{"formula": "Sn2La3O", "sg": "Pnma, orthorhombic", "xc": "r2SCAN", "5d-projected local density of states at the Fermi level per eV per lanthanum atom": 0.27, "4f-projected local density of states at the Fermi level per eV per lanthanum atom": 0.049, "5s-projected local density of states at the Fermi level per eV per tin atom": 0.007, "5p-projected local density of states at the Fermi level per eV per tin atom": 0.58, "2p-projected local density of states at the Fermi level per eV per oxygen atom": 0.024}